Calculated properties

## orthorhombic Cu₂ZnSiTe₂Se₂ (#42)
DFT-HSE06 results
calculated direct gap E_g^dir: 1.03 eV
calculated electronic band gap E_g with SOC included: 0.83 eV
calculated minimum vertical band gap in the presence of SOC: 0.95 eV

## monoclinic LaNiN₃ (#12)
DFT-r2SCAN results
shear modulus G: 21.9 GPa
Young's modulus of elasticity: 59.5 GPa
Poisson ratio (ν): 0.36
crystal density: 4.98 g cm⁻³
inverse volume compressibility: 66.9 GPa
universal anisotropy index A^U: 1.9